DFT results

1. ScGa3C3 in P-6m2, (11-20) surface, 8.6 Å film: r²SCAN CBM depth below vacuum 3.45 eV
2. MgZn3O4(11-20) in P3m1, 8.1 Å slab: HSE06 CBM depth below vacuum 3.63 eV
3. rutile-type SiO2(001), 4.0 Å slab: PBE CBM depth below vacuum 5.08 eV [measured: SiO2 (amorphous): electron affinity 0.9 eV (300 K, approximate)]
4. In2SeS in Pmn21, (100) surface, 4.1 Å film: HSE06@PBE CBM depth below vacuum 4.35 eV
5. baddeleyite-type TiO2 in P21/c, (001) surface, 5.0 Å film: WC CBM depth below vacuum 4.57 eV [measured: TiO2 (phase not stated): electron affinity 4.2 eV (approximate, solar cell photoanode)]
6. layered hexagonal AlN in P63/mmc, (0001) surface, 10.4 Å film: LDA CBM depth below vacuum 2.37 eV [measured: AlN (phase not stated): electron affinity 1.9 eV (clean surface, approximate)]
7. InGa2P2As in Imm2, (100) surface, 8.1 Å film: HSE06@PBE CBM depth below vacuum 3.60 eV
8. HfZrO4(010) in Pc, 15.1 Å slab: PBEsol CBM depth below vacuum 3.61 eV
9. Cd4I3Br3Cl2, nanosheet: LDA (remark: doubtful) CBM depth below vacuum 3.93 eV
10. Cd3Zn3TeS2Se3 in P31m, (10-10) surface, 12.6 Å film: PBE CBM depth below vacuum 4.17 eV
11. HfWO4 in Pmn21, (100) surface, 6.1 Å film: PBE CBM depth below vacuum 3.39 eV
12. CuPt-ordered Ga2PAs(11-20), 5.9 Å slab: PBE0@PBE CBM depth below vacuum 4.38 eV
13. hessite (Ag2Te), (001) face, 15.2 Å slab: r²SCAN CBM depth below vacuum 4.28 eV
14. Y2Sc3N5 in Immm, (010) surface, 4.7 Å film: PBE CBM depth below vacuum 2.52 eV
15. GeHfO4(010) in P2_1/m, 5.8 Å slab: HSE06@PBE CBM depth below vacuum 2.83 eV
16. NaLiAl2O4(010) in C2/m, 5.7 Å slab: PBEsol CBM depth below vacuum 1.99 eV
17. 3R-MoS2 in R3m, nanosheet, 3-layer: PBE+D3(BJ) (remark: doubtful) CBM depth below vacuum 4.21 eV [measured: MoS2 (P63/mmc): electron affinity 4 eV]
18. MoWS4, neutral S antisite on the W site (S_W) in a sheet, 36-atom supercell: PBEsol CBM depth below vacuum 5.01 eV
19. K2PtC2, (11-20) thin film, slab thickness of about 10 Å, indexed in the ordered cell, K atoms nearest the surface replaced with Rb: TPSS CBM depth below vacuum 1.07 eV
20. Bi2Sb4Se6Te3 in C2/m, nanosheet, 2-layer: r²SCAN CBM depth below vacuum 4.66 eV
21. Bi2BrI5 in Cm, sheet, 2 layers: r2SCAN+rVV10 (remark: doubtful) CBM depth below vacuum 4.10 eV
22. Si-I(110), H-terminated 9.6 Å slab: revTPSS CBM depth below vacuum 3.75 eV
23. pyrite-type ZnSe2(110), 6.6 Å slab: PBE CBM depth below vacuum 4.22 eV
24. Mg4SiGe(11-20) in R-3m, 4.5 Å slab: HSE06 CBM depth below vacuum 3.07 eV
25. CdAs2O6(11-20) in P-31m, 4.9 Å slab: PBE CBM depth below vacuum 5.31 eV
26. MgGeN2(11-20) in P3m1, 6.4 Å slab: SCAN CBM depth below vacuum 3.97 eV
27. In3PAsSb in Imm2, (100) surface, 6.5 Å film: HSE06 CBM depth below vacuum 4.43 eV
28. ScSb3STe5, sheet: PBE (remark: doubtful) CBM depth below vacuum 3.99 eV
29. SrCaTi2O6(100) in I-42m, 10.8 Å slab: PBEsol CBM depth below vacuum 3.69 eV
30. 2H-SiC(10-10), H-terminated 13.3 Å slab: HSE06 CBM depth below vacuum 1.99 eV
31. Ge3H, nanosheet, Cl substitution at the outermost H sites: PBEsol CBM depth below vacuum 5.58 eV
32. ZrTiO4(100) in Pmn2_1, 3.9 Å slab: r²SCAN CBM depth below vacuum 3.19 eV